Calculated properties

At the PBE0-D3(BJ)/SMD//B3LYP-D4 level, the aqueous oxidation of the Ge-Ge bond of Ge(GeH3)3-GeH3 (a cluster model of germanium) by peracetic acid with HF (3 further explicit waters, etchant at 1 mol/L, its parts already together, one-step oxidation) (remark: this method missed its lab check; B3LYP-D4 and ωB97M-V disagree, so the saddle may be misplaced; ωB97M-V's barriers for Ge and SiGe are far above those from measured etch rates) shows a Gibbs energy barrier at 25 °C (largest rise from the reactants or any minimum reached first) of 130.7 kJ/mol and a log10 of the Eyring rate per bond in s⁻¹ (25 °C, 1 mol/L of preassociated etchant) of -10.1.
According to ωB97M-V/C-PCM//B3LYP-D4, the breaking of the Ta-O bond in a cluster model of Ta$_2$O$_5$, TaO(OH)$_2$-OTaO(OH)$_2$, on reaction with OH⁻ in the aqueous phase (2 further explicit waters, etchant at 1 mol/L, hydrolysis) (remark: this method missed its lab check; rough, as its top isn't a saddle; the metal has fewer neighbors than in many solids, so may react far more easily than its film; the metal may hold too few waters; ωB97M-V's barriers on metals are below measured ones; forms with a further bridge, which can be much lower, were left out) has a Gibbs energy barrier at 25 °C (largest rise from the reactants or any minimum reached first) of 65.3 kJ/mol and a log10 of the Eyring rate per bond in s⁻¹ (25 °C, 1 mol/L of etchant) of 1.3.
At the ωB97M-V/SMD//B3LYP-D4 level, the aqueous cleavage of the Si-O bond of SiF3-OAl(OH)3⁻ (a cluster model of a silicate of Al) by water (helped by H3PO4) (3 further explicit waters, etchant at 1 mol/L, associative path) (remark: this method missed its lab check; the vibrations don't confirm a saddle; the metal has fewer neighbors than in many solids, so may react far more easily than its film; the metal may hold too few waters; forms with a further bridge, which can be much lower, were left out) shows a Gibbs energy barrier at 25 °C (largest rise from the reactants or any minimum reached first) of 37.0 kJ/mol and a log10 of the Eyring rate per bond in s⁻¹ (25 °C, 1 mol/L of etchant) of 6.3.
According to r2SCAN-D4/SMD//B3LYP-D4, the cleavage of the Si–O bond by aqueous F⁻ in the SiF$_3$-OSiH$_3$ cluster model of SiO$_2$ (1 further explicit water, etchant at 1 mol/L, associative path) (remark: this method missed its lab check; with so few waters the barrier may be far off) has a Gibbs energy barrier at 25 °C (largest rise from the reactants or any minimum reached first, even off the path) of 67.0 kJ/mol and a log10 of the Eyring rate per bond in s⁻¹ (25 °C, 1 mol/L of etchant) of 1.0.